Computed values

Ta₁₅Ru (Pm3̄m, No. 221), neutral Ta vacancy defect (Vac_Ta) (site 1 of 4), 32-atom cell; r²SCAN; average outward breathing displacement of the defect's nearest neighbours -0.197 Å; largest host-atom relaxation distance 0.197 Å
ZrTiCu₂Si₄ (P4mm, No. 99), neutral Si vacancy defect (Vac_Si) (next to 4 Si, 2 Ti and 2 Zr), 32-atom cell; r²SCAN; average outward breathing displacement of the defect's nearest neighbours 0.027 Å; largest host-atom relaxation distance 0.070 Å
TiNbRu₆ (P4/mmm, No. 123), neutral Ru vacancy defect (Vac_Ru) (next to 4 Nb and 8 Ru), 32-atom cell; r²SCAN; average outward breathing displacement of the defect's nearest neighbours -0.016 Å; largest host-atom relaxation distance 0.042 Å
Yb₃Pd₄ (R3̄, No. 148), neutral Pd vacancy defect (Vac_Pd) (site 1 of 3), 28-atom cell; r²SCAN; average outward breathing displacement of the defect's nearest neighbours -0.031 Å; largest host-atom relaxation distance 0.059 Å
Rb₂ZnGe (Cmcm, No. 63), neutral Zn vacancy defect (Vac_Zn), 32-atom cell; r²SCAN; average outward breathing displacement of the defect's nearest neighbours -0.158 Å; largest host-atom relaxation distance 0.168 Å
Cu₂Cr₃AsS₈ (R3̄m, No. 166), neutral Cr vacancy defect (Vac_Cr), 28-atom cell; PBEsol; average outward breathing displacement of the defect's nearest neighbours 0.043 Å; largest host-atom relaxation distance 0.178 Å
Zr6FeAl2 (P-62m), neutral Fe-on-Al antisite, 27-atom cell; r²SCAN; average outward breathing displacement of the defect's nearest neighbours -0.080 Å; largest host-atom relaxation distance 0.297 Å
TiTaC (R3m, No. 160), neutral Ti vacancy defect (Vac_Ti) (site 1 of 2), 24-atom cell; r²SCAN; average outward breathing displacement of the defect's nearest neighbours 0.018 Å; largest host-atom relaxation distance 0.080 Å
BaPt₃ (C2/m, No. 12), neutral Pt vacancy defect (Vac_Pt) (site 3 of 3), 36-atom cell; r²SCAN; average outward breathing displacement of the defect's nearest neighbours 0.052 Å; largest host-atom relaxation distance 0.189 Å
Ba2IrAgN (P4/mmm), neutral Ir vacancy, 30-atom cell; r²SCAN; average outward breathing displacement of the defect's nearest neighbours 0.142 Å; largest host-atom relaxation distance 0.142 Å
In2Se5 (I4/m), neutral In vacancy, 28-atom cell; r²SCAN; average outward breathing displacement of the defect's nearest neighbours 0.085 Å; largest host-atom relaxation distance 0.302 Å
InGa₇P₆As₂ (Cm, No. 8), neutral P on the As site (P_As) (site 2 of 2), 32-atom cell; r²SCAN; average outward breathing displacement of the defect's nearest neighbours -0.054 Å; largest host-atom relaxation distance 0.065 Å
VNi₁₄Si (P4/mmm, No. 123), neutral Ni vacancy defect (Va_Ni) (site 4 of 5), 32-atom cell; r²SCAN (remark: doubtful); average outward breathing displacement of the defect's nearest neighbours -0.045 Å; largest host-atom relaxation distance 0.086 Å
Nb2MoAl9 (C2/m), neutral Mo-on-Al antisite (site 3 of 5), 36-atom cell; r²SCAN; average outward breathing displacement of the defect's nearest neighbours -0.024 Å; largest host-atom relaxation distance 0.168 Å
ordered W₁.₅Mo₁.₅Al (R32, No. 155), neutral Mo vacancy defect (Vac_Mo), 32-atom cell; r²SCAN; average outward breathing displacement of the defect's nearest neighbours -0.007 Å; largest host-atom relaxation distance 0.088 Å
Cd6S2SeTe3 (P3m1), neutral S vacancy (site 2 of 2), 36-atom cell; HSE06; average outward breathing displacement of the defect's nearest neighbours -0.203 Å; largest host-atom relaxation distance 0.934 Å
Fe₆BSi₂ (P31m, No. 157), neutral B on the Si site (B_Si), 27-atom cell; r²SCAN; average outward breathing displacement of the defect's nearest neighbours -0.123 Å; largest host-atom relaxation distance 0.173 Å
Zr₆PtGe₂ (P31m, No. 157), neutral Zr vacancy defect (Vac_Zr) (4-fold site), 27-atom cell; r²SCAN; average outward breathing displacement of the defect's nearest neighbours -0.101 Å; largest host-atom relaxation distance 0.300 Å
Sr2Pd4AuGa3 (P-4m2), neutral Pd vacancy (site 1 of 3), 30-atom cell; r²SCAN; average outward breathing displacement of the defect's nearest neighbours -0.170 Å; largest host-atom relaxation distance 0.244 Å
Sr₂TiPbO₆ (P2₁/c, No. 14), neutral Pb vacancy defect (Vac_Pb), 40-atom cell; r²SCAN; average outward breathing displacement of the defect's nearest neighbours 0.038 Å; largest host-atom relaxation distance 0.626 Å
Mn₅FeGe₃ (P6₃/mcm, No. 193), neutral Ge vacancy defect (Vac_Ge), 36-atom cell; r²SCAN; average outward breathing displacement of the defect's nearest neighbours -0.172 Å; largest host-atom relaxation distance 1.218 Å
BaPt₄In (F4̄3m, No. 216), neutral In vacancy defect (Vac_In), 24-atom cell; r²SCAN; average outward breathing displacement of the defect's nearest neighbours 0.018 Å; largest host-atom relaxation distance 0.269 Å
La₃Pt₂Cu₂Ge₄ (Immm, No. 71), neutral La vacancy defect (Vac_La) (14-fold site), 33-atom cell; r²SCAN; average outward breathing displacement of the defect's nearest neighbours -0.012 Å; largest host-atom relaxation distance 0.081 Å
Ca₃YHf₂As₆ (C2/m, No. 12), neutral Ca vacancy defect (Vac_Ca) (site 2 of 2), 36-atom cell; r²SCAN; average outward breathing displacement of the defect's nearest neighbours -0.018 Å; largest host-atom relaxation distance 0.102 Å